{"formula": "MgCd₃S₂Se₂", "sg": "R-3m", "xc": "HISS", "theoretical band gap [eV]": 1.22}
{"formula": "CaBiO₃", "sg": "R3", "xc": "DFT (r2SCAN)", "hole mass (harmonic mean over directions) [m_e]": 2.190}
{"formula": "Hf₄AlP", "sg": "I422", "xc": "v2-sregTM", "density of states within about 0.2 eV of the Fermi level [states/eV per atom]": 0.373}
{"formula": "MgZn₃Se₃Te", "sg": "Cm", "xc": "hybrid DFT (HSE06)", "theoretical band gap [eV]": 2.04}
{"formula": "Pt3IrSi2", "sg": "P-4m2", "xc": "DFT-PBEsol", "bulk modulus [GPa]": 247}
{"formula": "AgZrPd₂", "sg": "P4/mmm", "xc": "DFT-PBEsol", "lowest optical phonon at the zone centre (negative if imaginary) [cm⁻¹]": 117.5}
{"formula": "Ta₂CO", "sg": "P3m1", "xc": "DFT (r2SCAN)", "volume [Å³ per atom]": 13.6}
{"formula": "HfTiSe2Te2", "sg": "P2/m", "xc": "r2SCAN+D3(BJ)", "energy of formation [eV per atom]": -1.15}
{"formula": "Ca₂MgPAs", "sg": "Cmc2₁", "case": "under biaxial strain of +2.4% in the (010) plane", "xc": "DFT-PBEsol", "static permittivity": 16.8}
{"formula": "ordered In₀.₅Al₀.₅Bi", "sg": "Pmmn", "xc": "optB86b-vdW", "density of states within about 0.2 eV of the Fermi level [states/eV per atom]": 0.410}
{"formula": "cassiterite (tin dioxide)", "case": "+1.6% strain along the [110] axis, no transverse cell relaxation", "xc": "BEEF-vdW", "theoretical smallest direct gap [eV]": 0.507, "expt.": "SnO2 (P42/mnm): band gap = 3.6 eV (n-type)"}
{"formula": "Ba₂LuFeO₆", "sg": "Fm-3m", "xc": "DFT-PBEsol", "remark": "not the ground state; doubtful", "hole mass (harmonic mean over directions) [m_e]": 2.147}